clean Si(001)-2×1, band of the antisymmetric Si-H stretch of SiH2 bonded to Ge and Si (one mode per cell) at the reacting site after the step Si2H6(g) → Si2H5* + H* (at neighbouring atoms of two dimers in one row (bare Si and bare Ge)), 2.4 nm² cell by DFT-PBEsol (remark: not checked against measurements; the product may have lower forms) -> infrared intensity (per cell, field normal to the surface) 8.8 km/mol